Simulation summary

r²SCAN run on Zr3TiO8 (space group P-43m), -0.8% biaxial strain in the (001) plane finished: lowest optical phonon at the zone centre (negative if imaginary) = 139.9 cm⁻¹, mean electronic relative permittivity = 5.327, long-wavelength refractive index (mean over directions) = 2.308, birefringence (extraordinary less ordinary index) = -0.005
PBEsol run on VRhGa (space group I4mm) finished: lowest optical phonon at the zone centre (negative if imaginary) = 175.4 cm⁻¹, resistivity from phonons at 300 K (in the basal plane) = 44.14 μΩ cm, resistivity from phonons at 300 K (along c) = 38.29 μΩ cm, electron-phonon coupling constant λ = 0.592, electrons' mean free path at 300 K = 4.205 nm
r²SCAN run on V6Mo3ZnSn2 (space group Immm) (remark: doubtful) finished: lowest optical phonon at the zone centre (negative if imaginary) = 88.72 cm⁻¹
PBEsol run on NaHgSbSe4 (space group I-4) finished: lowest optical phonon at the zone centre (negative if imaginary) = 21.90 cm⁻¹
PBEsol run on Bi4S3O4 (space group Amm2) finished: lowest optical phonon at the zone centre (negative if imaginary) = 48.10 cm⁻¹
HSE06 run on KBr2 (space group C2/m), (100) plane strained biaxially by +1.5% finished: lowest optical phonon at the zone centre (negative if imaginary) = 27.89 cm⁻¹
PET-MAD-S 1.6+D3(BJ) (machine-learned potential) run on ZnGa2SnN4 (space group I-42m) finished: lowest optical phonon at the zone centre (negative if imaginary) = 167.9 cm⁻¹, mean lattice thermal conductivity at 300 K = 75.26 W/(m K), lattice thermal conductivity across the c axis at 300 K = 77.00 W/(m K), lattice thermal conductivity along the c axis at 300 K = 71.78 W/(m K), mean lattice thermal conductivity at 300 K with a single isotope of each element = 88.58 W/(m K)
r²SCAN run on Nb8Ag (space group I4/mmm), +1% (001) biaxial strain, out-of-plane dimension fixed finished: lowest optical phonon at the zone centre (negative if imaginary) = 99.77 cm⁻¹
PET-OMat-S (machine-learned potential) run on AcSCl (space group F-43m), (111) plane strained biaxially by -0.5% finished: lowest optical phonon at the zone centre (negative if imaginary) = 143.8 cm⁻¹
PET-OMat-S (machine-learned potential) run on MnCo2Ga3 (space group P4/mmm), (110) plane strained biaxially by -2.4% finished: lowest optical phonon at the zone centre (negative if imaginary) = 97.41 cm⁻¹
PET-OMAD-S (machine-learned potential) run on Pt2AgAu5 (space group I4/mmm), uniaxial [110] strain of -3% finished: lowest optical phonon at the zone centre (negative if imaginary) = 64.58 cm⁻¹
GFN1-xTB (tight binding) run on NiSi2 (space group Fm-3m), (111) plane strained biaxially by +3.6% finished: lowest optical phonon at the zone centre (negative if imaginary) = 128.6 cm⁻¹